Computed values

When perovskite CaTiO3 with 5 Sn for Ti in 8 formula units (one quasi-random cell, stress-free, space group P1, pseudocubic axes a ≤ b ≤ c) is calculated with r2SCAN+rVV10 (remark: this method missed its lab check), the fraction of the c-axis ionic permittivity due to the soft mode is 0.17.